Simulation summary

Compound, Symmetry, Case, Method, Remark, Result
tetragonal MnInAlTe4, No. 82, -, r2SCAN+rVV10 and PBEsol+U, -, largest shear thickness coupling k2 0.5 %; largest clamped film e31f 0.12 C/m²; largest harvesting figure 0.14 GPa
Si2Te3, P-31m, -, r2SCAN+rVV10, -, "rms displacement at 298 K (Si, c) 0.147 Å; rms displacement at 298 K (Si, perpendicular to c) 0.107 Å; rms displacement at 298 K (Te, c) 0.134 Å; rms displacement at 298 K (Te, perpendicular to c) 0.109 Å"
hexagonal LiBaP, No. 194, p-type conduction, r2SCAN + SOC, -, highest power factor over relaxation time (300 K) 7.1 ×10¹⁰ W/(m K² s); highest power factor over relaxation time (600 K) 27 ×10¹⁰ W/(m K² s); highest power factor over relaxation time (900 K) 50 ×10¹⁰ W/(m K² s)
hexagonal ordered W0.25Mo0.75S2, No. 187, "Mo 3d level, reference: molybdenum, in space group 229", r2SCAN, -, binding energy from the valence band top 228.73 eV; binding energy shift 0.83 eV; initial state part of the shift 0.58 eV; screening part of the shift 0.25 eV
CaZnGe2O6, C2/c, at 300 K, r2SCAN, -, lattice thermal conductivity (a) 5.0 W/(m K); lattice thermal conductivity (b) 5.6 W/(m K); lattice thermal conductivity (c) 7.1 W/(m K)
hexagonal WRh3, No. 194, -, PBEsol + SOC, -, plasma energy 4.4 eV; root mean square Fermi speed 0.36 ×10⁶ m/s; states of both spins at Fermi level 0.78 per eV per atom; electron phonon coupling lambda 0.37; transport electron phonon coupling 0.36; phonon energy below which half of the transport coupling lies 22 meV
tetragonal CoPd2, No. 139, -, PBEsol, -, current weighted mean free path at 300 K 56 nm; currents spin polarisation towards the majority 84 %
cupric molybdate-III, -, -, r2SCAN, -, highest phonon frequency 926 cm-1; highest longitudinal phonon frequency at gamma 926 cm-1; mean phonon frequency 383 cm-1; Debye temperature of the mean phonon frequency 734 K; widest phonon gap 8 cm-1; zero point energy 71.2 meV/atom
Cd2TeSe, I-42d, -, HSE06 + SOC, -, "undoped conductivity over relaxation time (a, 900 K) 0.0016 ×10¹⁸ per Ω m s; undoped conductivity over relaxation time (c, 900 K) 0.0017 ×10¹⁸ per Ω m s"
AlPSe3S, P1, -, r2SCAN and r2SCAN+rVV10, signs depend on the cell's orientation, Pockels coefficient (r42) -1.37 pm/V; Pockels coefficient (r13) 1.30 pm/V; Pockels coefficient (r31) 1.20 pm/V; Pockels coefficient (r23) -1.04 pm/V; Pockels coefficient (r53) 0.96 pm/V; Pockels coefficient (r12) -0.81 pm/V
orthorhombic LaY5In6, No. 71, -, r2SCAN, -, electron phonon coupling lambda 0.28; three lowest branches share of lambda 23 %; superconducting temperature 0.00 K; superconducting temperature anisotropic 0.00 K; Sommerfeld coefficient with phonon enhancement 17 mJ/(K² mol of formula units); states of both spins at Fermi level 0.46 per eV per atom
hexagonal Mg2In, No. 189, -, r2SCAN, -, plasma energy (a) 5.5 eV; plasma energy (c) 7.4 eV